Formula & Space group & Case & Functional & Result \\
\hline
yttrium niobate & F-43m & - & AM05 & average electron effective mass 1.03 m0 \\
Pb$_{2}$Si$_{3}$Ge$_{5}$ & R3m & in the Sn$_{2}$Si$_{3}$Ge$_{5}$ lattice & HISS+SOC & calculated band gap 0.0 eV \\
LuScS$_{2}$BrCl & Pmm2 & - & TASK & calculated band gap 3.1 eV \\
BaSr$_{7}$Si$_{16}$ & Pm & - & PBEsol & volume per atom 25 Å^3/atom \\
Sr2BiO2 & I4/mmm & - & r²SCAN & mean density of states in a window of roughly ±0.2 eV centred on E$_{F}$ 0.522 states/eV per atom \\
Be$_{3}$ZnS$_{3}$Se & R3m & - & PET-MAD-S 1.6+D3(BJ) (machine-learned potential) & c$_{44}$ 47.10 GPa; isotropic Poisson ratio (VRH) 0.247; longitudinal wave velocity of the polycrystalline aggregate 6.732 km/s; aggregate shear-wave velocity V$_{S}$ 3.900 km/s; Debye temperature from elastic constants 510.4 K \\
Ba3Hf2PbO9 & P-3m1 & - & LDA & calculated minimum direct band gap 3.495 eV \\
β-cristobalite silica & I-42d & strained +1.5% in shear between [110] and [001] & non-SCC DFTB (tight binding) & wavenumber of the lowest-lying optical phonon at the Brillouin zone centre (negative if imaginary) 134.2 cm⁻¹ \\